DFT results

Q: What does r2SCAN+rVV10 give for AgAuTeSe3 in #11?
A: The V_zz(Ag) is -9.90 ×10²¹ V/m², the η_Q(Ag) is 0.16, the V_zz(Te) is -38.0 ×10²¹ V/m² and the η_Q(Te) is 0.39.

Task: estimate the DFT (r2SCAN) result for YNi2RuB in P4/mmm.
Answer: V_zz(Y) 4.40 ×10²¹ V/m², η_Q(Y) 0.00, V_zz(Ni) 1.01 ×10²¹ V/m², η_Q(Ni) 0.78, magnitude of C_Q(Ni) 3.95 MHz and frequency of the uppermost Ni NQR line 2.17 MHz

Task: estimate the r2SCAN+rVV10 result for CsPaAt6 in #166.
Answer: V_zz(Cs) -0.77 ×10²¹ V/m², η_Q(Cs) 0.06, magnitude of C_Q(Cs) 0.064 MHz, frequency of the uppermost Cs NQR line 0.014 MHz, V_zz(Pa) 6.05 ×10²¹ V/m² and η_Q(Pa) 0.01

Q: What does r2SCAN+U give for Fr3MoF7 in P4/mbm?
A: The V_zz(Mo) is -16.7 ×10²¹ V/m², the η_Q(Mo) is 0.18, the magnitude of C_Q(Mo) is 8.89 MHz and the frequency of the uppermost Mo NQR line is 2.65 MHz.

Q: What does DFT (r2SCAN) give for Sc5CoIn2 in #55?
A: The V_zz(Co) is 2.77 ×10²¹ V/m², the η_Q(Co) is 0.55, the magnitude of C_Q(Co) is 28.1 MHz, the frequency of the uppermost Co NQR line is 5.83 MHz, the V_zz(In) is 9.15 ×10²¹ V/m² and the η_Q(In) is 0.20.

Q: What does DFT (r2SCAN) give for CsSeO2Cl in #11?
A: The V_zz(Cl) is 14.7 ×10²¹ V/m², the η_Q(Cl) is 0.07, the magnitude of C_Q(Cl) is 29.0 MHz, the frequency of the uppermost Cl NQR line is 14.5 MHz, the V_zz(O) is 11.6 ×10²¹ V/m² and the η_Q(O) is 0.81.

Task: estimate the DFT (r2SCAN) result for BaMgAg2Zn in Imm2.
Answer: V_zz(Ba) 1.54 ×10²¹ V/m², η_Q(Ba) 0.19, magnitude of C_Q(Ba) 8.81 MHz, frequency of the uppermost Ba NQR line 4.43 MHz, V_zz(Mg) -0.58 ×10²¹ V/m² and η_Q(Mg) 0.26

Task: estimate the DFT (r2SCAN) result for Ca4Pd2PtAg in #166.
Answer: V_zz(Pd) -0.29 ×10²¹ V/m², η_Q(Pd) 0.00, magnitude of C_Q(Pd) 4.68 MHz, frequency of the uppermost Pd NQR line 1.40 MHz, V_zz(Ag) -0.06 ×10²¹ V/m² and η_Q(Ag) 0.00

Q: What does DFT (r2SCAN) give for Ba2Pt(OH)8 in #61?
A: The V_zz(Ba) is 4.55 ×10²¹ V/m², the η_Q(Ba) is 0.77, the magnitude of C_Q(Ba) is 26.0 MHz and the frequency of the uppermost Ba NQR line is 14.2 MHz.

Q: What does r2SCAN+rVV10 give for SrCaAu2Bi2 in #164?
A: The V_zz(Sr) is 0.92 ×10²¹ V/m², the η_Q(Sr) is 0.00, the magnitude of C_Q(Sr) is 6.78 MHz, the frequency of the uppermost Sr NQR line is 1.13 MHz, the V_zz(Ca) is 0.31 ×10²¹ V/m² and the η_Q(Ca) is 0.00.

Q: What does r2SCAN+rVV10 give for C8H10Br2N6Zn in #2?
A: The V_zz(Zn) is -1.53 ×10²¹ V/m², the η_Q(Zn) is 0.76, the magnitude of C_Q(Zn) is 4.51 MHz and the frequency of the uppermost Zn NQR line is 1.24 MHz.

Task: estimate the r2SCAN+rVV10 result for CaLa2YBi4 in #10.
Answer: V_zz(Ca) 0.06 ×10²¹ V/m², η_Q(Ca) 0.63, magnitude of C_Q(Ca) 0.058 MHz, frequency of the uppermost Ca NQR line 0.012 MHz, V_zz(Y) -0.41 ×10²¹ V/m² and η_Q(Y) 0.22

Q: What does DFT (r2SCAN) give for Ca3RuC4 in #12?
A: The V_zz(Ru) is -25.9 ×10²¹ V/m², the η_Q(Ru) is 0.38, the magnitude of C_Q(Ru) is 288 MHz and the frequency of the uppermost Ru NQR line is 84.1 MHz.

Task: estimate the DFT (r2SCAN) result for K2Pb(SeO4)2 in #166.
Answer: V_zz(Se) -1.27 ×10²¹ V/m² and η_Q(Se) 0.00

Task: estimate the DFT (r2SCAN) result for Co6NiRh in #38.
Answer: V_zz(Ni) -1.00 ×10²¹ V/m², η_Q(Ni) 0.53, magnitude of C_Q(Ni) 3.92 MHz, frequency of the uppermost Ni NQR line 2.05 MHz, V_zz(Rh) 1.95 ×10²¹ V/m² and η_Q(Rh) 0.45

Task: estimate the DFT (r2SCAN) result for CrAu8Al2 in #12.
Answer: V_zz(Cr) -1.17 ×10²¹ V/m², η_Q(Cr) 0.00, magnitude of C_Q(Cr) 4.23 MHz, frequency of the uppermost Cr NQR line 2.12 MHz, V_zz(Al) 1.28 ×10²¹ V/m² and η_Q(Al) 0.29

Task: estimate the DFT (r2SCAN) result for Li6Tl3In in #11.
Answer: V_zz(In) 3.99 ×10²¹ V/m², η_Q(In) 0.39, magnitude of C_Q(In) 74.5 MHz and frequency of the uppermost In NQR line 12.3 MHz

Task: estimate the r2SCAN+rVV10 result for RbNa4Br5 in C2/m.
Answer: V_zz(Rb) 2.82 ×10²¹ V/m², η_Q(Rb) 0.59, magnitude of C_Q(Rb) 9.09 MHz and frequency of the uppermost Rb NQR line 4.80 MHz

Q: What does DFT (r2SCAN) give for Li2MgW2O8 in #2?
A: The V_zz(Li) is -0.047 ×10²¹ V/m², the η_Q(Li) is 0.77, the magnitude of C_Q(Li) is 0.046 MHz, the frequency of the uppermost Li NQR line is 0.025 MHz, the V_zz(Mg) is -0.90 ×10²¹ V/m² and the η_Q(Mg) is 0.85.

Q: What does r2SCAN+U give for PbCu3V2O8Cl2 in Ibam?
A: The V_zz(Cl) is 2.55 ×10²¹ V/m², the η_Q(Cl) is 0.75, the magnitude of C_Q(Cl) is 5.03 MHz and the frequency of the uppermost Cl NQR line is 2.74 MHz.

Q: What does DFT (r2SCAN) give for Ba4MgIr3O12 in #166?
A: The V_zz(Mg) is 0.24 ×10²¹ V/m², the η_Q(Mg) is 0.00, the magnitude of C_Q(Mg) is 1.15 MHz and the frequency of the uppermost Mg NQR line is 0.344 MHz.

Task: estimate the DFT (r2SCAN) result for Sc2ZrNbN4 in #10.
Answer: V_zz(Zr) -1.40 ×10²¹ V/m², η_Q(Zr) 0.55, magnitude of C_Q(Zr) 5.98 MHz, frequency of the uppermost Zr NQR line 1.70 MHz, V_zz(Nb) -1.64 ×10²¹ V/m² and η_Q(Nb) 0.97

Q: What does DFT (r2SCAN) give for Ca3Pt4Cd8 in Fm-3m?
A: The V_zz(Ca) is 0.43 ×10²¹ V/m², the η_Q(Ca) is 0.00, the magnitude of C_Q(Ca) is 0.424 MHz and the frequency of the uppermost Ca NQR line is 0.091 MHz.

Q: What does r2SCAN+rVV10 give for RbAgH2Br4 in #23?
A: The V_zz(H) is 0.46 ×10²¹ V/m², the η_Q(H) is 0.00, the magnitude of C_Q(H) is 0.032 MHz, the frequency of the uppermost H NQR line is 0.024 MHz, the V_zz(Br) is 24.5 ×10²¹ V/m² and the η_Q(Br) is 0.60.

Task: estimate the DFT (r2SCAN) result for LiPdF4 in #14.
Answer: V_zz(Li) 0.027 ×10²¹ V/m², η_Q(Li) 0.19, magnitude of C_Q(Li) 0.026 MHz and frequency of the uppermost Li NQR line 0.013 MHz

Q: What does DFT (r2SCAN) give for Cu3Al in I4/mmm?
A: The V_zz(Al) is -0.05 ×10²¹ V/m², the η_Q(Al) is 0.28, the magnitude of C_Q(Al) is 0.172 MHz and the frequency of the uppermost Al NQR line is 0.051 MHz.

Q: What does r2SCAN+rVV10 give for Na3LiTh2Se6 in #12?
A: The V_zz(Li) is 0.014 ×10²¹ V/m², the η_Q(Li) is 0.14, the magnitude of C_Q(Li) is 0.014 MHz, the frequency of the uppermost Li NQR line is 0.007 MHz, the V_zz(Th) is 7.10 ×10²¹ V/m² and the η_Q(Th) is 0.09.

Q: What does r2SCAN+U give for KNi4(PO4)3 in #58?
A: The V_zz(K) is 2.60 ×10²¹ V/m², the η_Q(K) is 0.63, the magnitude of C_Q(K) is 3.80 MHz and the frequency of the uppermost K NQR line is 2.02 MHz.

Q: What does DFT (r2SCAN) give for Ba6MgIn3 in #11?
A: The V_zz(Mg) is 0.65 ×10²¹ V/m², the η_Q(Mg) is 0.70, the magnitude of C_Q(Mg) is 3.11 MHz and the frequency of the uppermost Mg NQR line is 0.865 MHz.

Q: What does r2SCAN+rVV10 give for Rb3Y3PuSe8 in #166?
A: The V_zz(Rb) is -4.90 ×10²¹ V/m², the η_Q(Rb) is 0.36, the magnitude of C_Q(Rb) is 15.8 MHz, the frequency of the uppermost Rb NQR line is 8.09 MHz, the V_zz(Y) is 1.76 ×10²¹ V/m² and the η_Q(Y) is 0.38.

Q: What does DFT (r2SCAN) give for Sc3Pd3Ge2Si in #189?
A: The V_zz(Si) is -0.93 ×10²¹ V/m² and the η_Q(Si) is 0.00.

Task: estimate the r2SCAN+rVV10 result for C7H13NO8 in #4.
Answer: V_zz(N) 2.80 ×10²¹ V/m², η_Q(N) 0.70, magnitude of C_Q(N) 1.38 MHz and frequency of the uppermost N NQR line 1.28 MHz